1. Si₁₁C (Pmm2), V_Si× defect (site 3 of 7), Si-rich case, periodic cell with 48 atoms: r²SCAN (remark: doubtful) energy of formation 3.1 eV